DFT results

low-cristobalite SiO2(101) (single-silanol coverage: 4.9 nm⁻²), band of the antisymmetric N-C stretch of CH3 bonded to N (mixed with the rock of CH3 bonded to N; 2 modes per cell) at the reacting site after the step O-SiMe3* + SiH(NMe2)3 → O-SiH(NMe2)2* + SiMe3(NMe2) (earlier: SiMe3(NMe2) binds at O-H and loses NMe2 as HNMe2), supercell cross-section 1.6 nm² by rev-vdW-DF2 (remark: the product may have lower forms) → average interatomic distance in the bonds that stretch 1.461 angstrom